DFT results

compound; symmetry; case; method; density of states within about 0.4 eV of the Fermi level [states/eV per atom]
δ′-NbN; P63/mmc; F substituting for N, 1 in 18; SOGGA; 0.255